{"formula": "SiPb", "sg": "P63/mmc", "xc": "PET-OMAD-S (machine-learned potential)", "formation enthalpy [eV/atom]": 0.54}
{"formula": "Pb2SrSi2", "sg": "P-3m1", "xc": "PW91", "formation enthalpy [eV/atom]": -0.03}
{"formula": "rock-salt niobium nitride", "xc": "GGA-PBEsol", "formation enthalpy [eV/atom]": -1.20, "measured": "NbN (phase not stated): formation enthalpy = -56.2 kcal/mol, or -1.22 eV/atom (298 K)"}
{"formula": "AlGaIn2S6", "sg": "Cm", "xc": "DFT-LDA", "remark": "doubtful: it includes the strain energy of another functional's geometry", "formation enthalpy [eV/atom]": -0.79}
{"formula": "MoWHfC2", "sg": "R3m", "xc": "GGA-PBE", "formation enthalpy [eV/atom]": -0.23}
{"formula": "Zr3HfS8", "sg": "C2/m", "xc": "WC", "remark": "doubtful: it includes the strain energy of another functional's geometry", "formation enthalpy [eV/atom]": -1.45}
{"formula": "Al2In3YN6", "sg": "Cm", "xc": "PBE+D2", "remark": "doubtful: it includes the strain energy of another functional's geometry", "formation enthalpy [eV/atom]": -0.69}
{"formula": "BaAu2Se2", "sg": "I4/mmm", "xc": "GGA-PBEsol", "formation enthalpy [eV/atom]": -0.68}
{"formula": "Bi2Sb4Se6Te3", "case": "sheet", "xc": "DFT-LDA", "remark": "doubtful: it includes the strain energy of another functional's geometry", "formation enthalpy [eV/atom]": -0.14}
{"formula": "InGe2SbSe5", "sg": "P3m1", "xc": "rev-vdW-DF2", "formation enthalpy [eV/atom]": -0.33}
{"formula": "NaCsO8I2", "sg": "R-3m", "xc": "SevenNet-l3i5+D3(BJ) (machine-learned potential)", "formation enthalpy [eV/atom]": -0.79}
{"formula": "InPbRbP2", "sg": "P-4m2", "xc": "GGA-PBEsol", "formation enthalpy [eV/atom]": -0.04}
{"formula": "Si2SnGe", "sg": "P-4m2", "xc": "WC", "formation enthalpy [eV/atom]": 0.11}
{"formula": "MoNbSe2S2", "sg": "P3m1", "xc": "PBE+D3(BJ)", "formation enthalpy [eV/atom]": -0.92}
{"formula": "WTaNbC3", "sg": "P3m1", "xc": "MACE-MPA-0 (machine-learned potential)", "formation enthalpy [eV/atom]": -0.33}
{"formula": "luzonite Ga3AlAs4", "xc": "GGA-PBEsol", "formation enthalpy [eV/atom]": -0.34}